* Ga-doped layered hexagonal Al0.75Sc0.25N (16.7% of cation sites, layers held flat), Al28Sc12Ga8N48 SQS supercell, one configuration, coherent with wurtzite (0001) at +1% biaxial strain: r²SCAN+rVV10 (remark: not checked against measurements) energy relative to the wurtzite film 265.8 meV per formula unit
* pair of neutral Ti and Kr atoms in vacuum, spin treatment: unrestricted, state: lowest found: scalar-relativistic LDA (remark: unlike r2SCAN's) N↑ − N↓ at 2 Å separation 2
* a-SiN:H with 20 at.% H (Si44N62H26 model), reaction Si-N + H2S → Si-SH + H-N of one molecule with one Si-N bond, lowest identified by screening such bonds: rev-vdW-DF2 on r²SCAN+rVV10 geometries (remark: the same calculation in r2SCAN+rVV10 missed its lab check on reaction energies; the glass is a bond-switching model; includes a lasting rearrangement of the glass) overall reaction energy from the free gas molecule and guest-free glass to the product (negative if downhill) -0.83 eV
* diamond-cubic Ge [Fd-3m], substitutional Nb atom (Nb_Ge): HSE06 hybrid DFT shortest Nb–Ge separation, defect charge -2 2.72 Å, off-center distance of the Nb dopant, charge state -2 1.21 Å
* cubic Ir [Fm-3m], P_i migration: r2SCAN meta-GGA (remark: not checked against measurements; the small cell strains the interstitial, raising its energy; the small cell strains the saddle, raising its energy) classical energy barrier to three-dimensional migration (no ZPE) 2.28 eV, ZPE-corrected migration barrier for 3D diffusion 2.26 eV
* the gas-phase dissociative ionization e⁻ + SiMe2(nPr) → SiMe2 + nPr⁺ (rearranged) + 2 e⁻: PBE0-D3(BJ)//ωB97X-D3(BJ) (remark: not checked against measurements) thermochemical onset at 0 K 9.84 eV
* gas-phase dissociative ionization e⁻ + InH2Et → InHEt⁺ + H + 2 e⁻: ωB97M-V//ωB97X-D3(BJ) (remark: not checked against measurements) thermochemical onset at 0 K 9.16 eV
* single-layer GeS with the SnS-type structure, at +4% strain along the armchair axis with the other axis held, uniform polarization reversal at fixed lattice, s is the path length over all atoms: r²SCAN+rVV10 (remark: not checked against measurements) armchair component of the metal polar displacement at path length s = 0.22 Å 0.69 Å, armchair component of the metal polar displacement at path length s = 0.49 Å 0.53 Å, armchair component of the metal polar displacement at path length s = 0.82 Å 0.29 Å, armchair component of the metal polar displacement at path length s = 1.38 Å 0.02 Å, armchair component of the metal polar displacement at path length s = 1.79 Å 0.00 Å
* methyl-terminated amorphous SiO2 with residual OH (2.8 Si-CH3 and 1.4 OH per nm²), a model of SiOCH, reaction MoF6 → MoF5* + F* (opening one of the surface's Si-O bonds), supercell area of 1.45 nm²: optB88-vdW//r²SCAN+rVV10 (remark: r2SCAN+rVV10 missed its lab check on barriers; one patch of a glass that a learned potential made; the slab may have a lower form) barrier height measured from the adsorbed state 1.05 eV, E_TS relative to the separated reactants 0.42 eV
* dissociation of adsorbed CH3CH2CH2 into CH3CHCH2* and H* on Si-terminated t-WSi2(112) (tetragonal): rev-vdW-DF2 (remark: this method missed its lab check; the barrier may be too low, as DFT didn't follow the whole path) forward activation barrier from the adsorbed reactant 1.74 eV
* a-InGaZnO (In:Ga:Zn = 1:1:2), O atom (bonded to 1 In and 3 Zn; 3.71 Å from the defect) at an O vacancy (charge +2; the missing O was bonded to 1 In and 3 Zn; nearest metals In at 2.1 Å, Zn at 2.3 Å, Zn at 2.5 Å, Zn at 2.8 Å and Ga at 3.4 Å): r2SCAN meta-GGA (remark: not checked against measurements; a learned potential made the glass; without the cell's charged background, about 0.2 eV higher per unit of positive charge; with the core hole its sign may differ) O 1s binding energy shift without final-state effects, relative to the O average in the defect-free film 0.14 eV, initial-state O 1s core-level binding energy shift relative to the same atom in the defect-free structure 0.12 eV
* diamond cubic Si [Fd-3m], Al–Ni complex (Al_Si–Ni_i), charge 0, spin 1/2, about Cs symmetry, nucleus: Al with 1 Ni at 2.36 Å and 4 Si at 2.39 to 2.56 Å, part of the defect, 2.36 Å from the atom with the most spin: DD-PBE0 on HSE06 geometries quadrupole coupling constant C_Q(²⁷Al) 13.1 MHz, net unpaired spin inside the atomic Voronoi polyhedron 0.101 electrons